First-principles data

According to r2SCAN, carbon on the oxygen site with added hydrogen near the interface of a-HfO2 on a-In3GaZn2O8 (6.4 Å into the amorphous In3GaZn2O8 from interface 2) (remark: one site in one model; a metastable level in HSE06; the glass itself may hold the carrier; the passivant doesn't stay bonded at the defect; includes a wider rearrangement of the stack; the same calculation in HSE06 missed its lab check) has a defect level (+6/+5) above EV of a-In3GaZn2O8 of 0.32 eV.

According to TASK, an O vacancy with added S near the interface of amorphous Al2O3 on amorphous In3GaZn2O8 (0.4 Å into the amorphous Al2O3 from interface 1) (remark: one site in one model; the glass itself may hold the carrier; the passivant doesn't stay bonded at the defect; its depth differs with its charge; the same calculation in HSE06 missed its lab check) has a defect level (+6/+4) above EV of a-In3GaZn2O8 of 0.20 eV, a defect level (+4/+2) above EV of a-In3GaZn2O8 of 0.52 eV and a defect level (+4/0) above EV of a-In3GaZn2O8 of 0.60 eV.